Simulation summary

LaEuCoH6 [F-43m] by r2SCAN -> sunlight absorbed by an opaque piece 73 %, daylight through a 10 nm film 56 %, mean interband ε2 from 800 to 2500 nm 7.8